Calculated properties

[r²SCAN] WP (space group P6̄m2, #187): D(E) averaged from about 0.2 eV below to about 0.2 eV above E_F = 0.367 states/eV per atom, mean Fermi speed = 6.937 10⁵ m/s
[GGA-PBEsol] VAlO₃ (space group R3c, #161), NSP calculation: D(E) averaged from about 0.2 eV below to about 0.2 eV above E_F = 0.953 states/eV per atom
[SCAN] Al: D(E) averaged from about 0.2 eV below to about 0.2 eV above E_F = 0.371 states/eV per atom, mean Fermi speed = 15.26 10⁵ m/s, Hill-averaged shear modulus G_H = 22.15 GPa, aggregate Young's modulus Y (VRH) = 60.74 GPa, C11 = 107.9 GPa, C12 = 63.99 GPa [experiment: shear modulus 26.1 GPa (fcc, polycrystal), Young's modulus 70 GPa (fcc), C11 106.8 GPa (single crystal, 298 K, adiabatic), C12 61.3 GPa (cubic, single crystal, 298 K)]
[PW91] tetragonal rutile VO₂, under uniaxial strain of +2% in the [001] direction, other dimensions fixed: D(E) averaged from about 0.2 eV below to about 0.2 eV above E_F = 0.525 states/eV per atom, spin polarisation in the vicinity of the Fermi level = 98.52 %, largest atomic spin magnetic moment = 0.932 μB
[r²SCAN] beta-Sn (space group I41/amd): D(E) averaged from about 0.2 eV below to about 0.2 eV above E_F = 0.444 states/eV per atom, mean Fermi speed = 13.30 10⁵ m/s
[GGA-PBEsol] MnInAl (space group Fmmm, #69), (010) in-plane biaxial strain of -1.6%: D(E) averaged from about 0.2 eV below to about 0.2 eV above E_F = 0.576 states/eV per atom, spin polarisation in the vicinity of the Fermi level = -14.07 %, largest atomic spin magnetic moment = 1.567 μB, strain energy per atom = 4.506 meV atom⁻¹, average in-plane normal stress (+ tensile, − compressive) = -2.635 GPa
[GGA-PBE] B2 CoFe (space group Pm3̄m, #221), at 4.5 gigapascals: D(E) averaged from about 0.2 eV below to about 0.2 eV above E_F = 0.614 states/eV per atom, mean Fermi speed = 4.396 10⁵ m/s, spin polarisation in the vicinity of the Fermi level = -51.86 %, largest atomic spin magnetic moment = 2.900 μB [experiment: CoFe (Pm-3m) at ambient pressure: ordered moment 2.8 μB (for Fe, ordered alloy, approximate, neutron diffraction and magnetization)]
[PW91] Ag₂Ni₃Sn₂ (space group C2/m, #12), (001) in-plane biaxial strain of -1.2%: D(E) averaged from about 0.2 eV below to about 0.2 eV above E_F = 0.597 states/eV per atom
[LDA] Au: D(E) averaged from about 0.2 eV below to about 0.2 eV above E_F = 0.280 states/eV per atom, mean Fermi speed = 13.46 10⁵ m/s, Hill-averaged shear modulus G_H = 25.30 GPa, aggregate Young's modulus Y (VRH) = 72.76 GPa, C11 = 214.1 GPa, C12 = 186.3 GPa [experiment: shear modulus 27.5 GPa, Young's modulus 74.5 GPa (electrodeposit), C11 192.44 GPa (single crystal, 296.5 K), C12 159 GPa (fcc)]
[LDA (VWN)] Pd₄GeSi (space group C2/m, #12), at 6 gigapascals: D(E) averaged from about 0.2 eV below to about 0.2 eV above E_F = 0.347 states/eV per atom
[GGA-PBE] Pt2SnSi (space group Pmc21): D(E) averaged from about 0.2 eV below to about 0.2 eV above E_F = 0.269 states/eV per atom
[r²SCAN+D3(BJ)] AlNbAs₂Cl₂ (space group P2/m, #10), at 4 gigapascals (remark: doubtful: the k-mesh, or the interpolation on it, may be too coarse): D(E) averaged from about 0.2 eV below to about 0.2 eV above E_F = 0.432 states/eV per atom